Computed values

formula & symmetry & system & method & calculated electronic band gap [eV] \\
\hline
SnSe$_{3}$(010) surface & P2$_{1}$/m, No. 11 & film thickness 8.2 Å & HSE06 & 0.00 \\
Tl4InBr5 & I4/m & - & r2SCAN+SOC & 2.01 \\
BaSr$_{2}$O$_{3}$(100) surface & Immm, No. 71 & film thickness 9.2 Å & HISS & 3.04 \\
Zr$_{6}$Ru$_{5}$Pd & Immm, No. 71 & - & HISS & 0.00 \\
MgHf$_{2}$Ni$_{2}$ & - & (100)-oriented film, thickness t ≈ 7 Å (ordered-cell indices), Ti substitution at the outermost Hf sites & HSE06 & 0.00 \\
HgMoNi$_{2}$ & P4/mmm, No. 123 & - & HSE06 & 0.00 \\
Ni$_{2}$As(111) surface & Fm$\bar{3}$m, No. 225 & film thickness 6.2 Å & PBEsol+DMFT & 0.00 \\
Zr$_{4}$VN$_{4}$(101) surface & I4/m, No. 87 & film thickness 7.6 Å & r²SCAN & 0.00 \\